Calculated properties

formula  space group  case  functional  remark  result
WMoO6  P4cc  neutral O vacancy (next to 1 W), 32-atom cell  PBE+rVV10L  doubtful: the moment doesn't fit the electron count, so bands are partly filled on this k-mesh  net spin moment of the cell 0.666 μB; largest spin moment on one atom 0.226 μB
WMoTe4  P-6m2  In substituting for Mo, 1 in 4  mBJ  doubtful  net spin moment of the cell 0.333 μB; largest spin moment on one atom 0.148 μB
ordered Ge₀.₅Si₀.₅O₂  Cmmm, no. 65  N-on-O substitution (N(O)) (next to 1 Ge and 2 Si), 6.25% N-doped, +1% (001) epitaxial strain ({001} in tetragonal indexing)  PBEsol  -  net spin moment of the cell 1 μB
strontium magnesium aluminum antimonide Sr₃Mg₅AlSb₆  C2/m, no. 12  closely spaced impurity pair  PBEsol  doubtful  net spin moment of the cell 0.366 μB; largest spin moment on one atom 0.014 μB; interaction energy of the pair (negative for attraction) -0.111 eV
YGa2N3  P3m1  neutral Y vacancy, 24-atom cell  PBE  -  net spin moment of the cell 1 μB; largest spin moment on one atom 0.182 μB
Ag₂Nb₂N₃F₃  C2, no. 5  Co-on-Ag substitution (Co(Ag)) (next to 3 F and 2 N), with 12.5% cobalt  r2SCAN+rVV10  -  net spin moment of the cell 2 μB; largest spin moment on one atom 1.897 μB
alpha-WO₃  P4/nmm, no. 129  P-on-O substitution (P(O)) (next to 1 W), (001)-oriented, in-plane biaxial strain of -0.8%, 1 of 24 sites doped  r²SCAN  doubtful: the moment doesn't fit the electron count, so bands are partly filled on this k-mesh  net spin moment of the cell 1.222 μB; largest spin moment on one atom 0.425 μB
chalcopyrite ZnGeP₂  I4̄2d, no. 122  neutral Zn vacancy defect (Vac(Zn)), 40-atom simulation cell  PBEsol  doubtful  net spin moment of the cell 0.000 μB
yttrium scandium indium nitride Y₃Sc₂InN₆  Pm, no. 6  neutral Sc vacancy defect (Vac(Sc)) (site 1 of 2), 24-atom simulation cell  PBE  doubtful: the moment doesn't fit the electron count, so bands are partly filled on this k-mesh  net spin moment of the cell 2.142 μB; largest spin moment on one atom 0.389 μB
ZnCd2Se2Te  P3m1  Bi substituting for Se (next to 4 Cd), 12.5% Bi  r²SCAN  doubtful: the moment doesn't fit the electron count, so bands are partly filled on this k-mesh  net spin moment of the cell 0.777 μB; largest spin moment on one atom 0.242 μB
Zn4Si3GeN8  P1  neutral Zn vacancy (site 1 of 4), 32-atom cell  PBEsol  -  net spin moment of the cell 2 μB; largest spin moment on one atom 0.246 μB
Bi₂Sb₂S₃Te₃  -  Ge-on-Sb substitution (Ge(Sb)) (site 1 of 2) in a sheet, 1 in every 4 substituted  PBE  doubtful: the moment doesn't fit the electron count, so bands are partly filled on this k-mesh  net spin moment of the cell 0.778 μB; largest spin moment on one atom 0.122 μB